According to DFT-PBEsol, Ga segregant at the Ti-terminated Mo(110)/TiN(111) coincidence interface (one solute atom per 0.98 nm², matched at 14:13 surface cells, rotated by 0.8°, TiN strained by 0.2% and -2.7%) (remark: not checked against measurements; an idealized interface, with no sites tried inside the TiN) has a segregation energy at the preferred site with respect to the substitutional position in bulk Mo (negative = exothermic) of -0.38 eV.
According to DFT-r2SCAN, interfacial S in the Mo(110)/Ta-TaN(0001) coincidence interface (Ta-terminated TaN, WC structure type) (substituting for Mo 0.9 Å from the interface plane, one solute atom per 1.05 nm², matched at 15:14 surface cells, rotated by 0.4°, TaN strained by 1.4% and -0.7%) (remark: not checked against measurements; an idealized interface, with no sites tried inside the TaN) has a segregation energy relative to a substitutional site in bulk Mo (negative = favorable segregation) of -0.79 eV.
At the DFT-r2SCAN level, Ga at the Σ5 (001) twist boundary in body-centred cubic Mo (substituting on the most open Mo site, one solute atom per 0.99 nm²) (remark: this method missed its lab check) shows a segregation energy relative to a substitutional site in bulk Mo (negative = favorable segregation) of -0.24 eV.
According to DFT-r2SCAN, Hf at the coincidence interface of Mo(110) with β-Si3N4(0001) (substituting on the most compressed Mo site, one solute atom per 1.05 nm², matched at 15:2 surface cells, rotated by 19.5°, Si3N4 strained by 3.6% and 1.5%) (remark: not checked against measurements; an idealized interface, with no sites tried inside the Si3N4) has a segregation energy relative to a substitutional site in bulk Mo (negative = favorable segregation) of -0.89 eV.